DFT results

Within r2SCAN+rVV10, the interface between Cr(110) and CaF2(111) (remark: this method failed a lab check: a work of adhesion's change between two substrates) is found to have a work of interfacial separation per unit area of 0.580 J/m^2, a W_adh (upper limit 2 × metal surface energy) of 0.580 J/m^2 and a contact angle θ of 145 deg.

β-Ta2N(10-10) on cubic ZrMo2(110), coincidence cell 2 was studied in r2SCAN+rVV10, where its interface separation energy equals 4.51 J/m^2, its shortest interatomic distance across the interface equals 2.06 Å and its work function of Ta2N minus that of ZrMo2 equals 0.139 eV.